Within r2SCAN meta-GGA, MgCu2In2 (P-3m1) is found to have a Cu 3d PDOS at E_F (states/eV/Cu atom) of 0.042, an In 5s PDOS at E_F (states/eV/In atom) of 0.024 and an In 5p PDOS at E_F (states/eV/In atom) of 0.27.
Within HSE06 hybrid DFT, Ag(O2)F2 (C2/m) is found to have a maximum magnitude of the atomic-sphere moment μ(Ag) of 0.62 μB and a maximum magnitude of the atomic-sphere moment μ(O) of 0.56 μB.
Within r2SCAN meta-GGA, ScYSb (#129) is found to have a volume of 25.7 Å3/atom.
Zn₅Pd₃La₂ (#72) was studied in r2SCAN meta-GGA, where its electron occupation of the 3d subshell per zinc atom equals 10 and its occupied Zn 3d band center relative to the Fermi level equals -7.42 eV.
PaPuMoO6 (P-31c) was studied in r²SCAN+U, where its volume equals 14.4 Å3/atom.
ULiRb₂Cl₆ (#225) was studied in r²SCAN+U, where its theoretical VBM–CBM gap equals 2.49 eV.
Within r²SCAN+rVV10, Rb2CuMnS4 (Fddd) is found to have a principal EFG component V_zz at the Rb site of 3.81 ×10²¹ V/m², a η of the EFG at Rb of 0.70, an absolute value of eQV_zz/h at the rubidium nucleus of 12.3 MHz, a highest Rb NQR frequency of 6.63 MHz, a principal EFG component V_zz at the Cu site of -0.63 ×10²¹ V/m² and a η of the EFG at Cu of 0.25.
Within r2SCAN meta-GGA, Sr2Pd2Au15 (R-3m) is found to have a Fermi-level density of states g(E_F) in the presence of SOC of 0.30 per eV per atom.